Simulation summary

Crystal	Case	Method	Remark	Result
wurtzite Al0.83Sc0.17N with Gd on 2.08% of the cation sites	stress-free, one quasi-random Al39Sc8GdN48 cell, single domain	DFT (PBEsol)	the same calculation in r2SCAN+rVV10 missed its lab check	piezoelectric constant d33 12.6 pm/V; piezoelectric constant d31 -4.9 pm/V; piezoelectric constant d15 -3.5 pm/V; piezoelectric constant d33,f of a clamped film (along c) 7.89 pm/V
Zr-substituted wurtzite Al0.75Sc0.25N (cation-site fraction 18.8%) with compensating cation vacancies (cation-site fraction 6.25%)	σ = 0, monodomain, single SQS configuration, Al24Sc12Zr9N48	DFT (r2SCAN)	the same calculation in r2SCAN+rVV10 missed its lab check	piezoelectric constant d33 58.3 pm/V; piezoelectric constant d31 -19.5 pm/V; piezoelectric constant d15 -0.7 pm/V; piezoelectric constant d33,f of a clamped film (along c) 25.20 pm/V
ZnO (wurtzite), Mg content 25% of cation sites	σ = 0, monodomain, single SQS configuration, Zn36Mg12O48	DFT (r2SCAN)	the same calculation in r2SCAN+rVV10 missed its lab check	piezoelectric constant d33 13.2 pm/V; piezoelectric constant d31 -6.2 pm/V; piezoelectric constant d15 -11.2 pm/V; piezoelectric constant d33,f of a clamped film (along c) 6.63 pm/V
polar orthorhombic (Pca21) ZrO2	stress-free, single domain, axis 1 the long one and 3 along the polarization as counted from fluorite	hybrid DFT (HSE06)	not checked against measurements	piezoelectric constant d33 -1.7 pm/V; piezoelectric constant d31 -4.2 pm/V; piezoelectric constant d32 -2.5 pm/V; piezoelectric constant d15 -3.9 pm/V; piezoelectric constant d24 7.2 pm/V; piezoelectric constant d33,f of a clamped film (along c) -3.56 pm/V